Within rVV10, WTiMo2Se7S in #1 (far pair) (remark: doubtful: the reference from which the result counts may be unsound) is found to have an energy change ΔE on forming the pair from isolated defects of 0.103 eV. Within DFT-PBEsol, the (110) surface of rutile VO2 in P42/mnm (12.8 Å film) is found to have an average DOS within approximately ±0.2 eV of the Fermi level of 0.371 states/eV per atom, a spin polarization near EF of 86.91 % and a largest local spin magnetic moment μ_spin of 1.005 μ_B. Within DFT-r2SCAN, a (100)-oriented surface of SrZnAsF in #129 (8.1 Å film) is found to have a γ_surf of 0.76 J m-2. Within DFT (LDA), a (110)-oriented surface of AgIn5 in #123 (4.6 Å film) is found to have an average DOS within approximately ±0.2 eV of the Fermi level of 0.557 states/eV per atom.